CdMgBi2CaI2Br10 in C2, gap: G0W0, wavelength: 589, thickness: 500 by an independent-particle absorption spectrum with spin-orbit coupling (r²SCAN, with G0W0's shift) → calculated height of the onset of absorption above the band gap with spin-orbit coupling 0.14 eV, refractive index at 589 nm with spin-orbit coupling 2.17, birefringence at 589 nm with spin-orbit coupling 0.155